DFT results

HSE06 ΔSCF on r2SCAN+rVV10 geometries gives an N atom (in C6H18HfN3; bonded to 2 C and Hf) of the adsorbed product of the step Hf(NMe2)4 → Hf(NMe2)3* + NMe2* on bare GaN (10-10) substrate (coverage 1.01 per nm²) (remark: not checked against measurements; the product may have lower forms) a N 1s XPS chemical shift vs. N bonded to 2 C and one Hf in gaseous tetrakis(dimethylamido)hafnium of 0.31 eV. rev-vdW-DF2 gives cyclo[C(C(C)(CH3))CCC(C)CHCH] adsorbed on Ru(0001) (remark: this method missed its lab check) a formation energy ΔEf with respect to gaseous CH4 and H2 of 10.46 eV. HSE predicts that O vacancy close to the Ge(001)/GeO2 interface (0.6 Å into the amorphous GeO2 from interface 1, total charge +1, reaction: among the atoms of Ge-H-Ge, a step that breaks Ge-H and forms Ge-Ge and O-H) (remark: one path at one site in one model; an end point may not be fully relaxed; may include a change elsewhere in the stack; the path dips below its end; the products have a lower arrangement; not checked against measurements) has an energy of reaction (final minus initial state) of 0.27 eV. G0W0@r2SCAN + r2SCAN relaxation energies gives Mo at an interstitial site (Mo_i) in rhombohedral yttrium oxyfluoride [R-3m, No. 166] (remark: a lower state may be missing; less sure for a partly filled d or f shell; an unsure finite-size correction; the host's gap may be too narrow; not converged with the cell's size; not checked against measurements) a (3+/2+) triple donor level above the valence band of 2.62 eV.